{"formula": "InIr₂La₂", "sg": "Immm, orthorhombic", "xc": "r²SCAN", "ε″ (interband, 3 eV)": 17, "ε″ (interband, 5 eV)": 8.1}
{"formula": "C8H7F3O6PbS", "sg": "P-1", "xc": "r2SCAN+rVV10", "electron m* at 7° relative to the c axis [m_e]": 3.7, "electron effective mass at 6° from the normal to the ac plane [m_e]": 5.1, "electron effective mass m* along a direction tilted 5° from the reciprocal axis a* [m_e]": 6.9}
{"formula": "Ba₂CuPt₃Si₄", "sg": "P-4m2, tetragonal", "xc": "r²SCAN", "mean Bader effective charge QB of Ba [e]": 1.26, "mean Bader effective charge QB of Pt [e]": -1.43, "mean Bader effective charge QB of Cu [e]": -0.10, "mean Bader effective charge QB of Si [e]": 0.47}
{"formula": "Sr2Ir", "sg": "Fm-3m", "xc": "r²SCAN", "closest Sr–Ir contact distance [Å]": 3.12}